gaseous OsBr3⁻, quintet, anion of: osmium tribromide; r²SCAN-D4//ωB97X-D3(BJ); electronic energy of the triplet relative to the quintet 0.56 eV
gaseous CoCl2(NH3)⁺, quintet, cation of: amminedichlorocobalt; ωB97M-V//ωB97X-D3(BJ) (remark: the triplet is spin-contaminated, so the true gap may differ much); electronic energy of the triplet relative to the quintet 0.44 eV
gaseous Fe(PF3), name: (trifluorophosphine)iron; ωB97M-V//ωB97X-D3(BJ) (remark: the triplet is spin-contaminated, so the true gap may differ much; a ground state's spin is unsure); electronic energy of the triplet relative to the quintet -0.07 eV
gaseous OsF3⁻, quintet, anion of: osmium trifluoride; B2GP-PLYP-D3(BJ)//ωB97X-D3(BJ); electronic energy of the triplet relative to the quintet 0.26 eV
gaseous V(NMe2), name: (dimethylamido)vanadium; r²SCAN-D4//ωB97X-D3(BJ) (remark: the triplet is spin-contaminated, so the true gap may differ much); electronic energy of the triplet relative to the quintet 0.70 eV
gaseous W(NO)⁺, quintet, cation of: nitrosyltungsten; r²SCAN-D4//ωB97X-D3(BJ) (remark: the triplet is spin-contaminated, so the true gap may differ much; a ground state's spin is unsure); electronic energy of the triplet relative to the quintet 0.09 eV
gaseous WCp⁺, quintet, cation of: (cyclopentadienyl)tungsten; PBE0-D3(BJ)//ωB97X-D3(BJ) (remark: a ground state's spin is unsure; the ion may have a lower form); electronic energy of the triplet relative to the quintet 0.09 eV
gaseous RuF5⁻, quintet, anion of: ruthenium pentafluoride; ωB97M-V//ωB97X-D3(BJ) (remark: a ground state's spin is unsure); electronic energy of the triplet relative to the quintet 0.03 eV